crystal & symmetry & case & theory & remark & result \\
\hline
Rh3Tl4 & R-3m & - & DFT-PBEsol & - & reflectance at 589 nm 50.64 %; refractive index at 589 nm 2.896; extinction coefficient at 589 nm 2.879; refractive index at 193 nm 1.191; extinction coefficient at 193 nm 1.974 \\
Al4GaN4As & I-4m2 & -1.5% uniaxial strain along [001] & DFT-r2SCAN & doubtful & reflectance at 589 nm 8.416 %; refractive index at 589 nm 1.777; extinction coefficient at 589 nm 0.221 \\